## TaW2SnS8, neutral sulfur-site vacancy (VS) (next to 1 Ta and 2 W) in a sheet, simulation box of 36 atoms
r²SCAN results
near-Fermi-level density of states (DOS, window half-width ≈ 0.4 eV): 0.328 states/eV per atom

## RuIr6Ga (P4/mmm, tetragonal), silver substituting for ruthenium (AgRu), site fraction 1/4
optB88-vdW results
near-Fermi-level density of states (DOS, window half-width ≈ 0.4 eV): 0.817 states/eV per atom

## Ti3Ta2Ge3 (P6_3/mcm, hexagonal), neutral germanium-site vacancy (VGe), simulation box of 32 atoms
mBEEF results
near-Fermi-level density of states (DOS, window half-width ≈ 0.4 eV): 0.677 states/eV per atom

## Pt2Pd3 (I4/mmm, tetragonal)
rev-vdW-DF2 results
near-Fermi-level density of states (DOS, window half-width ≈ 0.4 eV): 1.665 states/eV per atom

## WPdNi2Ge2 (P4mm, tetragonal), neutral germanium on the palladium site (GePd), simulation box of 24 atoms
r2SCAN+rVV10 results
near-Fermi-level density of states (DOS, window half-width ≈ 0.4 eV): 0.570 states/eV per atom

## BaGa3Si (I4mm, tetragonal), neutral gallium on the silicon site (GaSi), simulation box of 45 atoms
r2SCAN+SOC results
near-Fermi-level density of states (DOS, window half-width ≈ 0.4 eV): 0.233 states/eV per atom

## GeSiC3 (Cm, monoclinic), neutral carbon-site vacancy (VC) (next to 3 C), simulation box of 50 atoms
r²SCAN results
near-Fermi-level density of states (DOS, window half-width ≈ 0.4 eV): 0.143 states/eV per atom

## Cu2GeS3 (Imm2, orthorhombic)
r2SCAN+rVV10 results
near-Fermi-level density of states (DOS, window half-width ≈ 0.4 eV): 0.108 states/eV per atom

## CrTiZrN3 (I4mm, tetragonal), neutral nitrogen-site vacancy (VN) (next to 4 Cr, 1 Ti and 1 Zr), simulation box of 30 atoms
v2-sregTM results
near-Fermi-level density of states (DOS, window half-width ≈ 0.4 eV): 0.388 states/eV per atom
spin polarization ratio near the Fermi energy: -19.92 %
total spin moment per cell: 10.98 Bohr magnetons
largest single-site spin moment (m_max): 2.508 Bohr magnetons

## ZrAg2 (I4/mmm, tetragonal)
r²SCAN results
near-Fermi-level density of states (DOS, window half-width ≈ 0.4 eV): 0.514 states/eV per atom

## MoMn2B4 (Immm, orthorhombic), neutral boron-site vacancy (VB) (3-fold site), simulation box of 35 atoms
r²SCAN results
near-Fermi-level density of states (DOS, window half-width ≈ 0.4 eV): 0.299 states/eV per atom
spin polarization ratio near the Fermi energy: -16.16 %
total spin moment per cell: 22.7 Bohr magnetons
largest single-site spin moment (m_max): 2.544 Bohr magnetons

## ordered W0.5Mo0.5Si (P4mm, tetragonal), neutral tungsten on the silicon site (WSi) (next to 2 Mo, 8 Si and 4 W), simulation box of 32 atoms
HSE results
near-Fermi-level density of states (DOS, window half-width ≈ 0.4 eV): 0.306 states/eV per atom